Computed values

| compound | symmetry | case | theory | remark | result |
|---|---|---|---|---|---|
| Ba2SnTiO6 | P4/mmm | - | PBE | doubtful: it includes the strain energy of another functional's geometry | enthalpy of formation -2.60 eV/atom |
| ordered WGe0.5Si1.5 | I41md | +2% uniaxial deformation along [001] | PBE | - | density of states within about 0.4 eV of the Fermi energy 0.181 states/eV per atom |
| TiTaRu2 | P4/mmm | shear strain of +4.5% between the [100] and [001] directions | r2SCAN | - | density of states within about 0.2 eV of the Fermi energy 0.718 states/eV per atom; mean carrier speed at the Fermi energy 3.188 10⁵ m/s; strain-induced change in total energy 8.856 meV/atom; shear stress τ 4.256 GPa |
| Sr2TiCoO6 | P4/mmm | +4.5% uniaxial deformation along [001] | PBEsol | - | ⟨ε_⊥⟩ -1.087 % |
| Ta2Si4C5 | R-3m | - | r2SCAN | - | density of states within about 0.4 eV of the Fermi energy 0.166 states/eV per atom |
| ordered MoS1.5Se0.5 | P3m1 | - | PBE+D3(BJ) | - | bulk modulus B_0 61 GPa |
| TaPtS4 | P2/m | - | r²SCAN+D3(BJ) | - | density of states within about 0.2 eV of the Fermi energy 0.545 states/eV per atom |
| BaCd2P2 | P-3m1 | under biaxial strain of +1.6% in the (0001) plane | LDA | - | volume per atom 24.5 Å3/atom |
| PtNi3Ti2Si2 | Pm | +2.4% uniaxial deformation along [001] | PBEsol | - | volume per atom 12.8 Å3/atom |
| Li4CaB2O6 | Pnnm | +3% biaxial strain in the (100) plane | PBE | doubtful | direction-averaged hole mass m_h (harmonic mean) 3.917 m_e |
| ordered Ni3Ge0.5Si0.5 | P4/mmm | under biaxial strain of -3% in the (001) plane | PBEsol | - | strain-induced change in total energy 21.56 meV/atom; avg. in-plane stress (+ = tension) -11.73 GPa |
| Al4P3N | P-43m | - | PET-OMAD-S (machine-learned potential) | - | volume per atom 17.4 Å3/atom |